First-principles data

Task: estimate the TASK result for H_i near the a-HfO2/a-In2O3 interface (on the a-In2O3 side, 2.3 Å from interface 1, bonds: 1 O at charge +1, 2 In at charge -1) (remark: one site in one model; shallow levels aren't counted; includes a wider rearrangement of the stack).
Answer: most stable charge state over the full E_F range of the a-In2O3 bandgap 1 e